DFT results

[rVV10] TaZrSe2Te2 [P-3m1, trigonal], at 1 GPa: mean density of states in a window of roughly ±0.2 eV centred on E_F = 0.508 states/eV per atom
[r2SCAN] Sn2GeSiN4 [I-42m, tetragonal]: volume per atom = 13.4 Å³/atom
[LDA+U] Ca2HgO3 [P-3m1]: electron band mass = 0.36 m_0
[BLYP+U] C4H12Cl2CoN20 [P4nc]: net spin moment = 0.08 Bohr magnetons per atom
[revTPSS] Ti6Bi2P [P-62m]: formation energy from the elements = -0.58 eV atom⁻¹
[SOGGA] Zr-Au-Cd compound Zr2Au4Cd3 [P-3m1, trigonal]: calculated E_gap = 0.00 eV
[r2SCAN] Co-Ag-Cu compound Co3Ag4Cu [P2/m, monoclinic]: lattice parameter a = 4.845 Å, b-axis length = 2.682 Å, unit-cell edge length c = 8.937 Å, calculated density = 9.623 g/cc, average nearest-neighbor distance = 2.617 Å, angle β between the conventional lattice vectors a and c = 93.28 degrees
[PBEsol] Pd-Pt-In compound PdPt3In4 [Im-3m, cubic], -0.75% uniaxial strain along [110]: mean density of states in a window of roughly ±0.2 eV centred on E_F = 0.348 states/eV per atom, E_strain = 0.309 meV/atom, σ (uniaxial, tension positive) = -0.655 GPa
[LDA] BaZrPd2Sb2 [P-3m1] (remark: doubtful: it includes the strain energy of another functional's geometry): formation energy from the elements = -0.91 eV atom⁻¹
[PBEsol+DMFT] Fe-Co compound FeCo2 [Cmmm, orthorhombic] (remark: not the ground state): calculated E_gap = 0.00 eV
[HISS] Ti4CuNi [P4/mmm], at 2 GPa: volume per atom = 14.6 Å³/atom
[PBEsol+SOC] FeS [P-6m2] (remark: not the ground state): mean density of states in a window of roughly ±0.2 eV centred on E_F = 0.922 states/eV per atom, highest spin moment of any atom = 2.164 Bohr magnetons, highest atom-resolved orbital moment m_L in absolute value = 0.037 Bohr magnetons [observed: FeS (hexagonal): ordered moment 4 μB (for Fe, neutron diffraction)]
[SCAN+rVV10] CdLi2GeSe2Te2 [C2, monoclinic] (remark: doubtful: it includes the strain energy of another functional's geometry): total energy with respect to the Fmm2-ordered phase = -4.660 meV/atom
[r2SCAN] Pt-Ni-Al compound Pt2NiAl3 [P-4m2, tetragonal], at 4 GPa: mean density of states in a window of roughly ±0.2 eV centred on E_F = 0.464 states/eV per atom
[HSE06] Nb-Mn-In compound Nb6MnIn [Pm-3, cubic]: formation energy from the elements = 0.22 eV atom⁻¹
[rev-vdW-DF2] AgC4N3 [Ima2, orthorhombic], at 2 GPa (remark: doubtful): electron band mass = 3.63 m_0